DFT results

## hexagonal Y<sub>3</sub>NiZn<sub>2</sub>Al<sub>3</sub> intermetallic (P-62m), (10-10)-oriented surface, 18.0 Å thick layer
optB86b-vdW results
vacuum work function: 3.22 eV

## LaSc2In3 (P4/mmm), (110) surface, 10.2 Å film
r²SCAN+SOC results
surface energy per unit area: 0.92 J/m²

## monoclinic Cs<sub>3</sub>RbCd<sub>2</sub>Pb<sub>2</sub> intermetallic (Pm)
LDA results
remark: doubtful: it includes the strain energy of another functional's geometry
enthalpy of mixing ΔH<sub>mix</sub> from the Cmcm end members Cs<sub>2</sub>CdPb and Rb<sub>2</sub>CdPb: 1.734 meV/atom

## orthorhombic Pb<sub>2</sub>Sb<sub>2</sub>O<sub>4</sub>ICl (Amm2)
r²SCAN results
theoretical E<sub>g</sub>: 2.30 eV